Simulation summary

HSE predicts that a Sc substitutional on Si adjacent to a Mg substitutional on Si (ScSi–MgSi) in 4H-SiC (4H polytype, charge +1, spin 2, on the hexagonal site of Si and the quasi-cubic site of Si, about Cs symmetry, nucleus: C with 2 Si at 1.82 Å, 1 Mg at 2.09 Å and 1 Sc at 2.16 Å, 3.3 Å from the atom with the most spin) (remark: the ground state is unsure) has an isotropic ¹³C hyperfine coupling constant of 8.08 MHz, a dipolar part of the ¹³C hyperfine interaction, (A∥ − A_iso)/2 of 12.2 MHz, a N↑ − N↓ in the atom's Voronoi cell of 0.562 electrons, a site-projected net spin of s character (PAW sphere) of 0.015 electrons and a net p-electron spin within the atom's projector augmented-wave sphere of 0.294 electrons.